{"compound": "Ir", "space_group": "Fm-3m", "system": "in uniaxial strain normal to (110), lateral lattice held", "method": "DFT-r2SCAN", "remark": "past the first instability in r2SCAN", "lowest phonon frequency (over a small supercell's wavevectors without the translations, negative if imaginary, at 12% tensile strain) [THz]": -1.60}
{"compound": "lithium metatantalate", "space_group": "R3c", "system": "structure type LiNbO₃, compressive load ∥ [0001], other σij = 0", "method": "DFT-r2SCAN", "lowest phonon frequency (over a small supercell's wavevectors without the translations, negative if imaginary, at 12% compressive strain) [THz]": 3.01}
{"compound": "moly disilicide", "space_group": "I4/mmm", "system": "C11b-type structure, tensile axis [110], uniaxial stress state", "method": "DFT-r2SCAN", "lowest phonon frequency (over a small supercell's wavevectors without the translations, negative if imaginary, at 10% tensile strain) [THz]": 2.05}
{"compound": "boron nitride", "space_group": "F-43m", "system": "tensile axis ∥ [111], all other σij = 0", "method": "DFT-r2SCAN", "lowest phonon frequency (over a small supercell's wavevectors without the translations, negative if imaginary, at 8.8% tensile strain) [THz]": 14.55}
{"compound": "Mo", "space_group": "Im-3m", "system": "in compression along [111], other stresses relaxed", "method": "DFT-r2SCAN", "remark": "past the first instability in r2SCAN", "lowest phonon frequency (over a small supercell's wavevectors without the translations, negative if imaginary, at 12% compressive strain) [THz]": -1.62, "lowest phonon frequency (over a small supercell's wavevectors without the translations, negative if imaginary, at 20% compressive strain) [THz]": -3.02, "lowest phonon frequency (over a small supercell's wavevectors without the translations, negative if imaginary, at 30% compressive strain) [THz]": -10.50}
{"compound": "gallium(III) nitride", "space_group": "P6₃mc", "system": "wurtzite, (0001)[1-100] shear at a fixed hydrostatic pressure of 8 GPa, other stress components relaxed, stress and strain relative to the hydrostatic state", "method": "DFT-r2SCAN", "lowest phonon frequency (over a small supercell's wavevectors without the translations, negative if imaginary, at 31.5% shear strain) [THz]": 1.20}
{"compound": "aluminium", "space_group": "Fm-3m", "system": "sheared along [110] on (001), cell otherwise free to relax", "method": "DFT-r2SCAN", "remark": "past the first instability in r2SCAN", "lowest phonon frequency (over a small supercell's wavevectors without the translations, negative if imaginary, at 21% shear strain) [THz]": -1.17}
{"compound": "WC", "space_group": "P-6m2", "system": "WC-type structure, in tension along [10-10], other stresses relaxed", "method": "DFT-r2SCAN", "lowest phonon frequency (over a small supercell's wavevectors without the translations, negative if imaginary, at 20% tensile strain) [THz]": 2.48}
{"compound": "indium(III) phosphide", "space_group": "F-43m", "system": "relaxed (111)[11-2] shear, constant hydrostatic P = 4 GPa, stress and strain measured from the pressurized state", "method": "DFT-r2SCAN", "lowest phonon frequency (over a small supercell's wavevectors without the translations, negative if imaginary, at 28% shear strain) [THz]": 1.46}
{"compound": "gallium(III) arsenide", "space_group": "F-43m", "system": "[100] tensile test at a constant confining pressure of 8 GPa, other stresses relaxed, stress and strain measured from the hydrostatically compressed state", "method": "DFT-r2SCAN", "remark": "past the first instability in r2SCAN", "lowest phonon frequency (over a small supercell's wavevectors without the translations, negative if imaginary, at 27.5% tensile strain) [THz]": 0.89}
{"compound": "titanium mononitride", "space_group": "Fm-3m", "system": "[111] tensile test at a constant confining pressure of 8 GPa, other stresses relaxed, stress and strain measured from the hydrostatically compressed state", "method": "DFT-r2SCAN", "remark": "past the first instability in r2SCAN", "lowest phonon frequency (over a small supercell's wavevectors without the translations, negative if imaginary, at 20% tensile strain) [THz]": -2.42, "lowest phonon frequency (over a small supercell's wavevectors without the translations, negative if imaginary, at 22.5% tensile strain) [THz]": -3.47, "lowest phonon frequency (over a small supercell's wavevectors without the translations, negative if imaginary, at 25% tensile strain) [THz]": -5.67, "lowest phonon frequency (over a small supercell's wavevectors without the translations, negative if imaginary, at 37.5% tensile strain) [THz]": -13.29}
{"compound": "carbon", "space_group": "Fd-3m", "system": "[110] compression with full transverse and shear relaxation", "method": "DFT-r2SCAN", "lowest phonon frequency (over a small supercell's wavevectors without the translations, negative if imaginary, at 22% compressive strain) [THz]": 15.21}
{"compound": "SiO2", "space_group": "P3121", "system": "α-quartz structure, in biaxial tension in (0001), equal strains in the plane, free along its normal", "method": "DFT-r2SCAN", "remark": "past the first instability in r2SCAN", "lowest phonon frequency (over a small supercell's wavevectors without the translations, negative if imaginary, at 34% biaxial strain) [THz]": -1.77, "lowest phonon frequency (over a small supercell's wavevectors without the translations, negative if imaginary, at 36% biaxial strain) [THz]": -7.41, "lowest phonon frequency (over a small supercell's wavevectors without the translations, negative if imaginary, at 38% biaxial strain) [THz]": -10.15}
{"compound": "wolfram", "space_group": "Im-3m", "system": "sheared along [11-1] on (123), cell otherwise free to relax", "method": "DFT-r2SCAN", "lowest phonon frequency (over a small supercell's wavevectors without the translations, negative if imaginary, at 21% shear strain) [THz]": 2.32}
{"compound": "tantalum metal", "space_group": "Im-3m", "system": "uniaxial strain ⊥ (100), zero transverse strain", "method": "DFT-r2SCAN", "remark": "past the first instability in r2SCAN", "lowest phonon frequency (over a small supercell's wavevectors without the translations, negative if imaginary, at 21% tensile strain) [THz]": 0.82, "lowest phonon frequency (over a small supercell's wavevectors without the translations, negative if imaginary, at 24% tensile strain) [THz]": 0.16, "lowest phonon frequency (over a small supercell's wavevectors without the translations, negative if imaginary, at 27% tensile strain) [THz]": -1.07, "lowest phonon frequency (over a small supercell's wavevectors without the translations, negative if imaginary, at 42% tensile strain) [THz]": -1.44}
{"compound": "elemental silicon", "space_group": "Fd-3m", "system": "tensile axis ∥ [211], all other σij = 0", "method": "DFT-r2SCAN", "lowest phonon frequency (over a small supercell's wavevectors without the translations, negative if imaginary, at 17.5% tensile strain) [THz]": 3.89}
{"compound": "tantalum mononitride", "space_group": "P-6m2", "system": "structure type WC, shear plane (11-22), shear direction [-1-123], other σij = 0", "method": "DFT-r2SCAN", "lowest phonon frequency (over a small supercell's wavevectors without the translations, negative if imaginary, at 24.5% shear strain) [THz]": 2.08}
{"compound": "tungsten silicide", "space_group": "I4/mmm", "system": "C11b structure, (010)[100] shear, all other stress components relaxed", "method": "DFT-r2SCAN", "remark": "past the first instability in r2SCAN", "lowest phonon frequency (over a small supercell's wavevectors without the translations, negative if imaginary, at 17.5% shear strain) [THz]": -3.66, "lowest phonon frequency (over a small supercell's wavevectors without the translations, negative if imaginary, at 21% shear strain) [THz]": -5.24, "lowest phonon frequency (over a small supercell's wavevectors without the translations, negative if imaginary, at 24.5% shear strain) [THz]": -6.20}
{"compound": "NiAl", "space_group": "Pm-3m", "system": "in tension along [110], other stresses relaxed", "method": "DFT-r2SCAN", "remark": "past the first instability in r2SCAN", "lowest phonon frequency (over a small supercell's wavevectors without the translations, negative if imaginary, at 10% tensile strain) [THz]": -1.63, "lowest phonon frequency (over a small supercell's wavevectors without the translations, negative if imaginary, at 12.5% tensile strain) [THz]": -2.38, "lowest phonon frequency (over a small supercell's wavevectors without the translations, negative if imaginary, at 20% tensile strain) [THz]": -3.59}
{"compound": "ruthenium metal", "space_group": "P6₃/mmc", "system": "uniaxial strain ⊥ (11-20), zero transverse strain", "method": "DFT-r2SCAN", "lowest phonon frequency (over a small supercell's wavevectors without the translations, negative if imaginary, at 9% tensile strain) [THz]": 1.93}
{"compound": "RuAl", "space_group": "Pm-3m", "system": "under a constant hydrostatic pressure of 4 GPa, in shear on (110) along [001], other stresses relaxed, stress and strain counted from the hydrostatic state", "method": "DFT-r2SCAN", "remark": "run without spin, though a magnetic state lies lower at the highest stress", "lowest phonon frequency (over a small supercell's wavevectors without the translations, negative if imaginary, at 14% shear strain) [THz]": 2.39, "lowest phonon frequency (over a small supercell's wavevectors without the translations, negative if imaginary, at 17.5% shear strain) [THz]": 1.25}
{"compound": "tungsten(IV) selenide", "space_group": "P6₃/mmc", "system": "2H polytype, [0001] uniaxial tension, all other stress components zero", "method": "r²SCAN+rVV10", "lowest phonon frequency (over a small supercell's wavevectors without the translations, negative if imaginary, at 8.8% tensile strain) [THz]": 0.26}
{"compound": "LiNbO3", "space_group": "R3c", "system": "LiNbO3-type structure, in tension along [10-11], other stresses relaxed", "method": "DFT-r2SCAN", "remark": "the structure may change to another form before the highest stress; past the first instability in r2SCAN", "lowest phonon frequency (over a small supercell's wavevectors without the translations, negative if imaginary, at 10% tensile strain) [THz]": 2.59, "lowest phonon frequency (over a small supercell's wavevectors without the translations, negative if imaginary, at 17.5% tensile strain) [THz]": 2.43}
{"compound": "cobalt disilicide", "space_group": "Fm-3m", "system": "fluorite lattice, pulled along [110], free to deform laterally and in shear", "method": "DFT-r2SCAN", "lowest phonon frequency (over a small supercell's wavevectors without the translations, negative if imaginary, at 10% tensile strain) [THz]": 1.63, "lowest phonon frequency (over a small supercell's wavevectors without the translations, negative if imaginary, at 12.5% tensile strain) [THz]": 1.14}
{"compound": "purple gold", "space_group": "Fm-3m", "system": "fluorite lattice, pulled along [100], free to deform laterally and in shear", "method": "DFT-r2SCAN", "remark": "past the first instability in r2SCAN", "lowest phonon frequency (over a small supercell's wavevectors without the translations, negative if imaginary, at 17.5% tensile strain) [THz]": 1.57, "lowest phonon frequency (over a small supercell's wavevectors without the translations, negative if imaginary, at 20% tensile strain) [THz]": 1.53, "lowest phonon frequency (over a small supercell's wavevectors without the translations, negative if imaginary, at 32.5% tensile strain) [THz]": 1.03}
{"compound": "germanium", "space_group": "Fd-3m", "system": "[111] tensile test at a constant confining pressure of 4 GPa, other stresses relaxed, stress and strain measured from the hydrostatically compressed state", "method": "DFT-r2SCAN", "lowest phonon frequency (over a small supercell's wavevectors without the translations, negative if imaginary, at 17.5% tensile strain) [THz]": 2.06}
{"compound": "nickel monosilicide", "space_group": "Pnma", "system": "MnP structure with b < a < c, under uniaxial tensile stress in the [011] direction", "method": "DFT-r2SCAN", "remark": "the structure may change to another form before the highest stress", "lowest phonon frequency (over a small supercell's wavevectors without the translations, negative if imaginary, at 18.8% tensile strain) [THz]": 2.51}
{"compound": "carborundum", "space_group": "P6₃mc", "system": "4H structure, compressive strain applied along [2-1-10], other strain components free to relax", "method": "DFT-r2SCAN", "remark": "past the first instability in r2SCAN", "lowest phonon frequency (over a small supercell's wavevectors without the translations, negative if imaginary, at 18% compressive strain) [THz]": -2.56, "lowest phonon frequency (over a small supercell's wavevectors without the translations, negative if imaginary, at 20% compressive strain) [THz]": -6.61}
{"compound": "gold", "space_group": "Fm-3m", "system": "sheared along [-1-12] on (111), cell otherwise free to relax", "method": "DFT-r2SCAN", "lowest phonon frequency (over a small supercell's wavevectors without the translations, negative if imaginary, at 7% shear strain) [THz]": 1.14}
{"compound": "boron monoarsenide", "space_group": "F-43m", "system": "tensile axis ∥ [100], all other σij = 0", "method": "DFT-r2SCAN", "lowest phonon frequency (over a small supercell's wavevectors without the translations, negative if imaginary, at 27.5% tensile strain) [THz]": 3.37}
{"compound": "ZrN", "space_group": "Fm-3m", "system": "in shear on (111) along [11-2], other stresses relaxed", "method": "DFT-r2SCAN", "remark": "past the first instability in r2SCAN", "lowest phonon frequency (over a small supercell's wavevectors without the translations, negative if imaginary, at 28% shear strain) [THz]": -1.31, "lowest phonon frequency (over a small supercell's wavevectors without the translations, negative if imaginary, at 31.5% shear strain) [THz]": -3.31, "lowest phonon frequency (over a small supercell's wavevectors without the translations, negative if imaginary, at 35% shear strain) [THz]": -6.05}
{"compound": "copper", "space_group": "Fm-3m", "system": "uniaxial strain ⊥ (111), zero transverse strain", "method": "DFT-r2SCAN", "remark": "past the first instability in r2SCAN", "lowest phonon frequency (over a small supercell's wavevectors without the translations, negative if imaginary, at 15.8% tensile strain) [THz]": 1.02, "lowest phonon frequency (over a small supercell's wavevectors without the translations, negative if imaginary, at 16.5% tensile strain) [THz]": 0.80}